Compound  Symmetry  Case  Theory  Remark  Result
lithium disulfide  I4/mmm, No. 139  -  PBEsol  -  hole conductivity effective mass (directional harmonic mean) 0.775 m₀
Lu$_3$YO$_6$  R$\bar{3}$, No. 148  -  r2SCAN  -  hole conductivity effective mass (directional harmonic mean) 1.651 m₀
C$_{14}$H$_{16}$Cl$_2$N$_2$O$_6$  P$\bar{1}$, No. 2  (100) plane strained biaxially by +1.2%  HSE06+D3(BJ)  doubtful  hole conductivity effective mass (directional harmonic mean) 4.276 m₀
Th$_2$NAsO  Cm, No. 8  -  PBEsol  -  hole conductivity effective mass (directional harmonic mean) 0.799 m₀; modulus of rigidity (Hill average) 72.92 GPa; E$_{VRH}$ 185.8 GPa; Γ-point frequency of the computational cell's topmost phonon branch 530.5 1/cm; configurational energy (P3m1 ordering taken as zero) 1.226 meV/atom; isotropic Poisson ratio (VRH) 0.274
YAgSe2  R-3m  -  rVV10  doubtful  hole conductivity effective mass (directional harmonic mean) 0.310 m₀
ordered ZnS$_{0.5}$Te$_{0.5}$  I$\bar{4}$2d, No. 122  -  LDA  -  hole conductivity effective mass (directional harmonic mean) 0.294 m₀; modulus of rigidity (Hill average) 27.30 GPa; E$_{VRH}$ 72.22 GPa; C$_{11}$ 91.80 GPa; C$_{12}$ 56.44 GPa
dry ice (carbon dioxide)  -  -  v2-sregTM  doubtful  hole conductivity effective mass (directional harmonic mean) 5.302 m₀
C$_8$H$_4$Cl$_2$N$_2$  C2/c, No. 15  P = 1 GPa  r²SCAN+D3(BJ)-ATM  -  hole conductivity effective mass (directional harmonic mean) 1.677 m₀
C$_4$H$_{10}$NO$_5$Re  Pca2$_1$, No. 29  P = 2 GPa  vdW-DF-cx  doubtful  hole conductivity effective mass (directional harmonic mean) 5.774 m₀
C$_{10}$H$_{10}$F$_6$IN$_2$P  C2/m, No. 12  (100) plane strained biaxially by -0.5%  LDA  -  hole conductivity effective mass (directional harmonic mean) 1.645 m₀
Na2NbVS4  P-6m2  -  LDA  -  hole conductivity effective mass (directional harmonic mean) 0.861 m₀; modulus of rigidity (Hill average) 57.42 GPa; E$_{VRH}$ 142.1 GPa; C$_{11}$ 180.3 GPa; C$_{12}$ 56.07 GPa
Mn$_4$P$_2$O$_9$  Pnma, No. 62  -  r²SCAN+rVV10  -  hole conductivity effective mass (directional harmonic mean) 2.389 m₀; largest on-site spin moment 4.307 Bohr magnetons